Calculated properties

[r2SCAN molecular dynamics] bare Si(100), with buckled dimers (p(2×2)), one impact of a neutral 25 eV F atom, incident along the normal, aimed at a point 0.1 Å from the highest Si atom, on a line that passes 0.10 Å from Si at the top and 1.82 Å from Si 1.4 Å below the top, slab at 0 K, depths below the host's highest atom, negative above it (remark: the pseudopotentials make the closest collision's repulsion too low; one trajectory, not a mean): kinetic energy of the slab (at 39.8 fs) = 15.92 eV, kinetic energy of the slab (at 80.1 fs) = 11.28 eV, kinetic energy of the slab (at 330.5 fs) = 5.90 eV
[r2SCAN ΔSCF on r2SCAN+rVV10 geometries] bare (0001)-oriented titanium surface, surface Ti atom (bonded to 9 Ti, and to 2 O of the adsorbate; 0.2 Å above the adsorbate-free surface's top heavy atom; one of 2 alike) beside reacted RuO4 (split into ORu (on Ti) and 3 × O (on Ti)), surface coverage 0.84 nm⁻² (remark: its lab check passed, but had no case like this; other products may be lower): core-level Ti 2p3/2 binding energy (from the Fermi level, calibrated to one measured line) = 454.25 eV, core-level Ti 2p3/2 binding-energy shift (relative to the substrate's own line) = 0.52 eV, initial-state part of the Ti 2p3/2 shift (relative to the substrate's own line) = 0.50 eV, final-state (screening) part of the Ti 2p3/2 shift (relative to the substrate's own line) = 0.02 eV
[DFT-r2SCAN] amorphous indium-gallium oxide (1:5 In:Ga), O vacancy holding one H (charge 0; as H on metal; the missing O was bonded to 3 Ga; nearest metals Ga at 1.8 Å, Ga at 2.1 Å, Ga at 2.1 Å, In at 3.2 Å and Ga at 3.4 Å) (remark: not checked against measurements; a learned potential made the glass; it may ionize in a larger cell; this form is never the stable one in HSE06): standard deviation of the whole ESR pattern from In, Ga and H hyperfine splittings = 80.5 mT, standard deviation of the whole ESR pattern from In, Ga and H hyperfine splittings (without the nucleus that adds most) = 25.4 mT, participation ratio of the spin (as a share of a cell of about 180 atoms) = 0.046
[DFT-HSE06] w-aluminum nitride, Ti replacing Al, charge -1, spin 1, about C3v symmetry, nucleus: Al with 4 N at 1.83 to 1.90 Å, 3.15 Å from the atom with the most spin, mean of 6 alike (remark: the isotropic part lacks core polarization): isotropic ²⁷Al hyperfine coupling a = 8.28 MHz, axial ²⁷Al hyperfine coupling b (A∥ = a + 2b) = 0.66 MHz
[DFT-HSE06] wurtzite GaN (space group P63mc), Be on Ga's site next to In on Ga's site, charge 0, spin 1/2, about C1 symmetry, nucleus: Ga with 4 N at 1.91 to 1.94 Å, 1.94 Å from the atom with the most spin: quadrupole coupling eQVzz/h of ⁶⁹Ga = 13.0 MHz, field-gradient asymmetry η = 0.32, net spin on the atom (in its Voronoi cell) = -0.005 electrons, net s spin on the atom (in its PAW sphere) = -0.005 electrons, net p spin on the atom (in its PAW sphere) = -0.011 electrons, net d spin on the atom (in its PAW sphere) = 0.009 electrons
[DFT-r2SCAN] tantalum carbide (space group Fm-3m, #225), Sn replacing Ta (remark: not checked against measurements): solution energy (against bulk Sn and bulk Ta) = 5.62 eV
[r2SCAN+rVV10//rev-vdW-DF2] MoCl4 on the (321) surface of molybdenum precovered with 10.8 oxygen atoms per nm², simulation cell of 1.11 nm² in the surface plane (remark: the same calculation in rev-vdW-DF2 missed its lab check on clean surfaces; the layer rearranges into a higher form than its reference, and a lower one may exist; it may split as it lands; an adsorbed state may be short-lived): change in adsorption energy from the clean surface (positive if weaker) = 2.67 eV
[r2SCAN+rVV10] Zr(NEtMe)4 adsorbed on bare wurtzite ZnO(10-10), undissociated, 0.54 molecules/nm²: net Bader charge on the adsorbate = 0.22 e, vacuum level shift on adsorption = -0.87 eV